First-principles data

Within r2SCAN, monoclinic Ir$_{6}$InB$_{5}$ [C2/m, no. 12] is found to have a mean Bader charge (Ir) of -0.37 e, a mean Bader charge (In) of 1.02 e and a mean Bader charge (B) of 0.25 e.
triclinic C$_{12}$H$_{12}$ClCuN$_{4}$O$_{4}$S$_{4}$ [P$\bar{1}$, no. 2] was studied in r2SCAN+rVV10, where its mean Bader charge (Cu) equals 0.95 e, its mean Bader charge (C) equals 0.26 e, its mean Bader charge (O) equals -1.05 e, its mean Bader charge (N) equals -1.34 e, its mean Bader charge (H) equals 0.09 e and its mean Bader charge (S) equals 0.28 e.
Within r2SCAN, orthorhombic Rh$_{4}$PdB$_{2}$ [Ima2, no. 46] is found to have a mean Bader charge (Rh) of -0.10 e, a mean Bader charge (Pd) of -0.13 e and a mean Bader charge (B) of 0.27 e.
Within r2SCAN, monoclinic TlPbVO$_{5}$ [C2/c, no. 15] is found to have a mean Bader charge (Tl) of 1.69 e, a mean Bader charge (Pb) of 1.52 e, a mean Bader charge (V) of 2.24 e and a mean Bader charge (O) of -1.09 e.